DFT results

According to r2SCAN+rVV10, Na2CeBiSe4 in P2/m has a mean Bader basin volume (Na) of 9.7 Å³, a mean Bader basin volume (Ce) of 21.1 Å³, a mean Bader basin volume (Bi) of 23.6 Å³ and a mean Bader basin volume (Se) of 37.8 Å³.

According to r2SCAN+rVV10 shifted to the HSE06 gap, CsTlSeO4 in I-4 has an onset of direct absorption at 1 per μm of 5.32 eV, a theoretical onset above band gap of 0.04 eV, an onset of direct absorption at 10 per μm of 5.32 eV, a direct absorption at 589 nm of 0.00 per μm and an efficiency of an ideal solar cell 0.5 μm thick by direct absorption of 0.0 %.

At the HSE06 level, monoclinic PaMnLiO5 in C2/c, monoclinic shows a sizes of the largest moments within atomic spheres (Mn) of 2.61 μB.

At the r²SCAN level, monoclinic SnY6Se2S3 in C2/m, monoclinic shows a states at Fermi level with spin-orbit coupling of 0.31 per eV per atom.

According to HSE06, tetragonal CrSrCs2Cl6 in I4/mmm, tetragonal has a sizes of the largest moments within atomic spheres (Cr) of 3.46 μB.

At the HSE06 level, triclinic Ti5O8 in P1, triclinic shows a theoretical band gap of 1.47 eV.

According to HSE06, C8H7N3O2 in P-1 has a theoretical band gap of 3.74 eV.

At the r²SCAN level, cubic Zn3AgTl4F12 in Im-3m, cubic shows a volume of 14.7 Å³/atom.

According to r²SCAN, tetragonal ZnCoZr2 in P4/mmm, tetragonal has an interband ε2 (0.5 eV) of 32, an interband ε2 (0.75 eV) of 52, an interband ε2 (1 eV) of 39, an interband ε2 (1.25 eV) of 22, an interband ε2 (1.5 eV) of 20 and an interband ε2 (2 eV) of 22.

According to r2SCAN+U, triclinic VMnBiO5 in P-1, triclinic has a bulk modulus of 54 GPa.

According to r²SCAN, Ni6Sn2B in Fm-3m has a plasma frequency of 4.86 eV, a rms Fermi velocity of 4.34 ×10⁵ m/s and a resistivity times mean free path of 9.36 ×10⁻¹⁶ Ω m².

According to r²SCAN, LaMgAgAl in F-43m has an electrons per atom (filled shells, La 5d) of 2.8, a band centre from the Fermi level (filled shells, La 5d) of -2.13 eV, an electrons per atom (filled shells, La 4f) of 0.1, a band centre from the Fermi level (filled shells, La 4f) of -1.67 eV, an electrons per atom (filled shells, Ag 4d) of 9.8 and a band centre from the Fermi level (filled shells, Ag 4d) of -5.06 eV.

According to r2SCAN+U, triclinic Zn2FeP2O8 in P-1, triclinic has a mean Bader basin volume (Zn) of 10.4 Å³, a mean Bader basin volume (Fe) of 9.8 Å³, a mean Bader basin volume (P) of 2.7 Å³ and a mean Bader basin volume (O) of 14.6 Å³.

At the r2SCAN+U level, rhombohedral MoAlSc2O6 in R3, rhombohedral shows a field gradient Vzz (Al) of 0.162 ×10²¹ V/m², a field gradient's asymmetry (Al) of 0.02, a quadrupole coupling size (Al) of 0.574 MHz, a highest NQR line (Al) of 0.172 MHz, a field gradient Vzz (Mo) of 0.57 ×10²¹ V/m² and a field gradient's asymmetry (Mo) of 0.03.

At the r2SCAN+U level, cubic CeRb3F6 in Fm-3m, cubic shows a volume of 23.7 Å³/atom.

At the r2SCAN+rVV10 level, rhombohedral CaBa4Cl10 in R-3m, rhombohedral shows a formation energy of -2.95 eV/atom.